First-principles data

[r²SCAN] YSc2Al6 (space group P6/mmm): bulk elastic modulus = 86 GPa
[r2SCAN+U] Sr2LaFe3O9 (space group P-3m1): bulk elastic modulus = 172 GPa
[r2SCAN+U] SrCo3O6 (space group C2/m): bulk elastic modulus = 123 GPa
[r²SCAN] TiCuZn6 (space group P4/mmm): bulk elastic modulus = 111 GPa
[r²SCAN] TmCoSi2 (space group Cmcm): bulk elastic modulus = 138 GPa
[r²SCAN] ordered BaAu2Sn0.5Ge1.5 (space group P-4m2): bulk elastic modulus = 72 GPa
[r2SCAN+rVV10] PH4I (space group P4/nmm): bulk elastic modulus = 17 GPa
[r²SCAN] ScMgPd6 (space group P4/mmm): bulk elastic modulus = 150 GPa